According to r2SCAN+SOC + Boltzmann transport with a constant relaxation time, Lu5Si3C in P63/mcm (r2SCAN structure) (remark: the same calculation in r2SCAN missed its lab check on Hall coefficients for a constant mean free path; a component's sign depends on the scattering that is assumed; so anisotropic that a polycrystal's value can lie far from the mean) has an ordinary weak-field Hall coefficient at 295 K (negative if electron-like) (field along a) of 10.7 ×10⁻¹⁰ m³/C, an ordinary weak-field Hall coefficient at 295 K (negative if electron-like) (field along c) of -2.36 ×10⁻¹⁰ m³/C and an ordinary weak-field Hall coefficient at 295 K (negative if electron-like) (averaged over directions) of 6.37 ×10⁻¹⁰ m³/C.
At the harmonic transition-state theory on rev-vdW-DF2 level, the surface reaction Co(CH2CHCH2)_ads → Co(CH2CHCH)_ads + H_ads on CoAl(110), Al/Co termination (remark: this method missed its lab check on barriers) shows a log10 of the backward rate constant in s⁻¹ (300 °C, per site at unit coverages) of 8.9.
At the DFT-r2SCAN level, NiAl (CsCl prototype) with Ni replaced by Ti at the Σ5 [001](310) STGB (1.29 solute atoms per nm²) (remark: the functionals differ on the solute's moment) shows a magnetic moment of the Ti solute of 0.55 μB.
According to scalar-relativistic LDA, the sodium–cesium neutral-atom pair in isolation (lowest electronic state found, relative to the separate atoms) (remark: not checked against measurements) has an interaction energy (0.2 Å apart) of 10551.3 eV, an interaction energy (0.25 Å apart) of 6502.3 eV, an interaction energy (0.3 Å apart) of 4323.0 eV, an interaction energy (0.4 Å apart) of 2128.6 eV, an interaction energy (0.45 Å apart) of 1539.6 eV and an interaction energy (0.5 Å apart) of 1142.2 eV.
According to PBEsol ΔSCF on r2SCAN+rVV10 geometries, an O atom (bonded to C, and to Ta of the surface; accepting an H bond from O) of intact adsorbed acetylacetone (enol) on bare cubic TaN(100), distorted (coverage 0.65 per nm²) (remark: its lab check passed, but had no case like this; the thin slab distorts; the surface is metastable, as it has a lower form; the slab is probably too thin, so it may be 0.4 eV off; at best metastable, as a reacted form is lower) has a core-level O 1s binding energy (from the Fermi level, calibrated to one measured line) of 531.84 eV.
At the LAK on r2SCAN geometries level, an O atom (neighbours Ga at 1.82 Å (which has 4 O), Zn at 1.93 Å (4 O), In at 2.11 Å (4 O); 2.73 Å from the defect) at an O vacancy (charge +1; the missing O was bonded to 1 In and 3 Zn; nearest metals In at 1.8 Å, Zn at 2.2 Å, Zn at 2.4 Å, Zn at 2.5 Å and Ga at 3.5 Å) in amorphous InGaZnO4 generated with a cooling rate of 270 K/ps (remark: not checked against measurements; a learned potential made the glass; it may ionize in a larger cell; this form is never the stable one in HSE06) shows an isotropic ¹⁷O hyperfine coupling of -84.0 MHz, a principal ¹⁷O hyperfine value (smallest in size) of -75.0 MHz, a principal ¹⁷O hyperfine value (middle in size) of -75.0 MHz and a principal ¹⁷O hyperfine value (largest in size) of -102 MHz.
At the transition-state theory on rev-vdW-DF2//r2SCAN+rVV10 level, the reaction MoOF4 → MoF4* + O* at a full inhibitor layer of butanethiol (bound by BuSH → C4H9S* + ½ H2; 5.9 per nm²), less one molecule per cell, on clean Mo(110) (1.54 nm² cell, gas at 10 Pa) (remark: not checked against measurements; from a constrained structure, not a true saddle; the inhibitors move aside, over an unknown barrier; the rate leaves out the wait in a deeper state, so may be far too fast; the top may be a constrained point on the way into the layer; with estimated vibrations) shows a log10 of the reverse rate constant in s⁻¹ (400 °C) of -1.6 and a log10 of the reaction probability per collision (400 °C) of 0.0.
At the RPBE//r2SCAN+rVV10 level, the (101) surface of α-cristobalite SiO2 at an initial F coverage of 4.9 nm⁻² and an added HF coverage of 2.5 nm⁻² (1.63 nm² cell) (remark: a rebuilt layer, which a real surface needn't reach) shows a shift of the vacuum level from the unmodified surface (against the potential deep in the slab) of 0.12 eV.
According to harmonic transition-state theory on optB88-vdW//rev-vdW-DF2, the reaction SiH3OCH(CH2N(CH3)2)(CH3)* → SiH2OCH(CH2N(CH3)2)(CH3)* + H* on Cu(111) (remark: the same calculation in rev-vdW-DF2 missed its lab check on barriers; it probably has a faster way to split; DFT didn't follow the whole path) has a log10 of the forward rate constant in s⁻¹ (200 °C) of 11.3, a log10 of the forward rate constant in s⁻¹ (300 °C) of 11.4, a log10 of the forward rate constant in s⁻¹ (400 °C) of 11.4, a log10 of the backward rate constant in s⁻¹ (300 °C, per site at unit coverages) of 8.1 and a log10 of the reaction probability per collision from the gas (300 °C) of 0.0.
According to transition-state theory on optB88-vdW//r2SCAN+rVV10, the reaction ethanedithiol → C2H5S2* + H* (by S-H scission, on the surface's metal atoms; ethanedithiol = 1,2-ethanedithiol) on clean TiN(100) surface (1.16 nm² cell, gas at 10 Pa) (remark: r2SCAN+rVV10 missed its lab check on sticking probabilities; a structure isn't fully relaxed; its electronic state is in doubt; with estimated vibrations) has a Arrhenius activation energy of the reaction from the adsorbed state (250 °C) of 0.52 eV and a log10 of the rate constant of the reaction from the adsorbed state in s⁻¹ (250 °C) of 7.4.
According to RPBE ΔSCF on r2SCAN+rVV10 geometries, a surface Co atom (bonded to 9 Co, and to C and Mo of the adsorbate; level with the adsorbate-free surface's top heavy atom) beside intact adsorbed Mo(CO)6 on clean Co(0001) (coverage 1.19 per nm²) (remark: its lab check passed, but had no case like this; at best metastable, as a reacted form is lower; about the mean of a spin-split line) has a core-level Co 2p3/2 binding-energy shift (relative to the substrate's own line) of 0.01 eV.
At the scalar-relativistic r2SCAN level, the gallium–tellurium neutral-atom pair in isolation (lowest electronic state found, classical scattering by the repulsive part of the potential, Te striking Ga at rest, by laboratory energy) (remark: not checked against measurements) shows a nuclear stopping cross section (at 283 eV) of 588 eV Å², a nuclear stopping cross section (at 849 eV) of 1130 eV Å², a nuclear stopping cross section (at 2830 eV) of 2120 eV Å² and a nuclear stopping cross section (at 8490 eV) of 3330 eV Å².
At the DFT-r2SCAN level, an O atom (bonded to 1 In, 1 Ga and 1 Zn; 3.12 Å from the defect) at an O vacancy holding one H (charge +1; as H on metal; the missing O was bonded to 3 In and 1 Zn; nearest metals In at 2.1 Å, In at 2.3 Å, Zn at 2.3 Å, In at 2.4 Å and Zn at 3.2 Å) in amorphous In-Ga-Zn oxide (In:Ga:Zn = 4:2:3) (remark: such values missed their lab check; a learned potential made the glass) shows a quadrupole coupling C_Q of ¹⁷O of 5.40 MHz and a field-gradient asymmetry η of 0.42.
At the HSE06 on r2SCAN geometries level, an O atom (neighbours In at 2.15 Å (which has 5 O), In at 2.17 Å (4 O), In at 2.24 Å (5 O), In at 2.43 Å (7 O); 2.84 Å from the defect) at an O vacancy holding two H (charge 0; as two H on metals; the missing O was bonded to 3 In; nearest metals In at 2.0 Å, In at 2.2 Å, In at 2.5 Å, Zn at 2.6 Å and In at 3.6 Å) in amorphous In-Ga-Zn-O (In:Ga:Zn = 3:1:1) (remark: such values missed their lab check; a learned potential made the glass; the sign means little, as η is near 1) shows a quadrupole coupling C_Q of ¹⁷O of 3.40 MHz and a field-gradient asymmetry η of 0.87.
At the r2SCAN+rVV10//rev-vdW-DF2 level, the reaction SiH3SiH2SiH2* → SiH3SiH2* + SiH2* on Ni-terminated δ-Ni2Si(100) (axes b < a < c) (remark: the same calculation in rev-vdW-DF2 missed its lab check; an adsorbate has partly split; only an estimate, as no saddle converged) shows an activation barrier from the adsorbed reactant of 0.60 eV.
According to scalar-relativistic CCSD(T), an isolated pair of neutral Cr and Se atoms (lowest electronic state found, relative to the separate atoms) (remark: not checked against measurements) has an interaction energy (0.9 Å apart) of 175.6 eV, an interaction energy (1 Å apart) of 109.7 eV, an interaction energy (1.1 Å apart) of 69.30 eV, an interaction energy (1.2 Å apart) of 43.88 eV, an interaction energy (1.3 Å apart) of 27.40 eV and an interaction energy (1.4 Å apart) of 16.49 eV.